Calculated properties

## TcFe3Si8 [P4/mmm]
r2SCAN results
mass per unit volume: 5.19 g/cm3
formation energy with respect to competing phases: 150 meV per atom
atomization energy per atom: 4.99 eV atom⁻¹
Fermi-level density of states: 0.36 per eV per atom

## CaB4 [P4/mbm]
r2SCAN results
mass per unit volume: 2.65 g/cm3
formation energy with respect to competing phases: -19 meV per atom
atomization energy per atom: 5.84 eV atom⁻¹
Fermi-level density of states: 0.13 per eV per atom

## InTe4Zr2 [P2/m, monoclinic]
r2SCAN results
mass per unit volume: 5.62 g/cm3
formation energy with respect to competing phases: 34 meV per atom
atomization energy per atom: 4.14 eV atom⁻¹
Fermi-level density of states: 0.40 per eV per atom

## Ti2NbTl [Cmcm]
r2SCAN results
mass per unit volume: 8.93 g/cm3
formation energy with respect to competing phases: 9 meV per atom
atomization energy per atom: 4.52 eV atom⁻¹
Fermi-level density of states: 0.98 per eV per atom

## Ruddlesden–Popper Sr3Ti2O7 [I4/mmm]
r2SCAN results
mass per unit volume: 5.05 g/cm3
formation energy with respect to competing phases: -2 meV per atom
atomization energy per atom: 6.28 eV atom⁻¹

## CaFeGe2Mn [I-4m2, tetragonal]
r2SCAN results
mass per unit volume: 5.47 g/cm3
formation energy with respect to competing phases: 54 meV per atom
atomization energy per atom: 3.93 eV atom⁻¹
Fermi-level density of states: 0.24 per eV per atom

## Li6Sn2O7 [P-1]
r2SCAN results
mass per unit volume: 4.23 g/cm3
formation energy with respect to competing phases: 11 meV per atom
atomization energy per atom: 4.43 eV atom⁻¹

## Ga2O7Si2 [P2_1/c, monoclinic]
r2SCAN results
mass per unit volume: 4.23 g/cm3
formation energy with respect to competing phases: 32 meV per atom
atomization energy per atom: 5.70 eV atom⁻¹

## GaH3Na [P2_1/c, monoclinic]
r2SCAN results
mass per unit volume: 2.24 g/cm3
formation energy with respect to competing phases: 8 meV per atom
atomization energy per atom: 2.36 eV atom⁻¹

## Ge6Y5 [Cmmm, orthorhombic]
r²SCAN+rVV10 results
mass per unit volume: 6.01 g/cm3
formation energy with respect to competing phases: 45 meV per atom
atomization energy per atom: 5.09 eV atom⁻¹
Fermi-level density of states: 0.38 per eV per atom

## CaCu3Ni4O12 [Im-3, cubic]
r2SCAN results
mass per unit volume: 6.04 g/cm3
formation energy with respect to competing phases: 6 meV per atom
atomization energy per atom: 4.47 eV atom⁻¹
Fermi-level density of states: 0.14 per eV per atom

## LiNbRb2S4 [Fddd, orthorhombic]
r²SCAN+rVV10 results
mass per unit volume: 2.88 g/cm3
formation energy with respect to competing phases: 9 meV per atom
atomization energy per atom: 4.23 eV atom⁻¹

## delafossite CuO2Y [R-3m, rhombohedral]
r2SCAN results
mass per unit volume: 5.00 g/cm3
formation energy with respect to competing phases: 21 meV per atom
atomization energy per atom: 6.02 eV atom⁻¹

## GeIn2Te [I-42d, tetragonal]
r²SCAN+rVV10 results
mass per unit volume: 5.54 g/cm3
formation energy with respect to competing phases: 6 meV per atom
atomization energy per atom: 3.18 eV atom⁻¹

## In4K [I4/mmm, tetragonal]
r2SCAN results
mass per unit volume: 5.53 g/cm3
formation energy with respect to competing phases: -39 meV per atom
atomization energy per atom: 2.34 eV atom⁻¹
Fermi-level density of states: 0.25 per eV per atom

## O6SbTiY [P312, trigonal]
r2SCAN results
mass per unit volume: 5.23 g/cm3
formation energy with respect to competing phases: 20 meV per atom
atomization energy per atom: 6.00 eV atom⁻¹

## AlZn2Zr2 [I4/mmm, tetragonal]
r2SCAN results
mass per unit volume: 6.37 g/cm3
formation energy with respect to competing phases: 91 meV per atom
atomization energy per atom: 3.94 eV atom⁻¹
Fermi-level density of states: 0.51 per eV per atom

## Th2PdSi3 [Fmmm]
r2SCAN results
mass per unit volume: 8.67 g/cm3
formation energy with respect to competing phases: -40 meV per atom
atomization energy per atom: 5.92 eV atom⁻¹
Fermi-level density of states: 0.31 per eV per atom

## FeNb4P [P4/nbm, tetragonal]
r2SCAN results
mass per unit volume: 8.05 g/cm3
formation energy with respect to competing phases: -10 meV per atom
atomization energy per atom: 6.13 eV atom⁻¹
Fermi-level density of states: 0.64 per eV per atom

## Cd5SeTe4 [I-4, tetragonal]
r²SCAN+rVV10 results
mass per unit volume: 5.75 g/cm3
formation energy with respect to competing phases: 5 meV per atom
atomization energy per atom: 2.49 eV atom⁻¹

## IrO2 (iridium dioxide) [P4_2/mnm, tetragonal]
r2SCAN results
mass per unit volume: 11.70 g/cm3
atomization energy per atom: 5.22 eV atom⁻¹
Fermi-level density of states: 0.469 per eV per atom
experimental value: density = 11.655 g/cm³, cohesive energy = 4.6736 eV per atom (tetragonal, 0 K)

## AsHgRb [P6_3/mmc, hexagonal]
r²SCAN+rVV10 results
mass per unit volume: 6.37 g/cm3
formation energy with respect to competing phases: -34 meV per atom
atomization energy per atom: 1.99 eV atom⁻¹
Fermi-level density of states: 0.03 per eV per atom

## AuSY2 [Cmcm, orthorhombic]
r2SCAN results
mass per unit volume: 7.41 g/cm3
formation energy with respect to competing phases: 5 meV per atom
atomization energy per atom: 5.26 eV atom⁻¹
Fermi-level density of states: 0.47 per eV per atom

## NaO3PbRb [P2_1/m, monoclinic]
r²SCAN+rVV10 results
mass per unit volume: 6.14 g/cm3
formation energy with respect to competing phases: 73 meV per atom
atomization energy per atom: 3.65 eV atom⁻¹